Computed values

the reaction Rh(CH2CHCHCH2)(Cp)* → Rh(CH2CHCCH2)(Cp)* + H* on Rh(211) precovered with 7.3 CO per nm², 1.78 nm² cell by harmonic transition-state theory on r²SCAN+rVV10//rev-vdW-DF2 (remark: the same calculation in rev-vdW-DF2 missed its lab check on clean surfaces' barriers; the slab's lower magnetic state isn't used; may be too fast, as any rise to the separated fragments isn't counted) => log10 of the forward rate constant in s⁻¹ (200 °C) 5.1, log10 of the forward rate constant in s⁻¹ (300 °C) 6.5, log10 of the forward rate constant in s⁻¹ (400 °C) 7.5, log10 of the reaction probability per collision from the gas (300 °C, if the layer doesn't block it) 0.0
reaction Ir(EtCp)* + O* → Ir* + cyclo[C(CH2CH3)(O)CHCHCHCH]* on Ir(100) by harmonic transition-state theory on r²SCAN+rVV10//rev-vdW-DF2 (remark: the same calculation in rev-vdW-DF2 missed its lab check on barriers; only an estimate, as no saddle converged) => log10 of the forward rate constant in s⁻¹ (200 °C, per site at unit coverages) -17.8, log10 of the forward rate constant in s⁻¹ (300 °C, per site at unit coverages) -12.6, log10 of the forward rate constant in s⁻¹ (400 °C, per site at unit coverages) -8.9, log10 of the backward rate constant in s⁻¹ (300 °C, per site at unit coverages) -5.0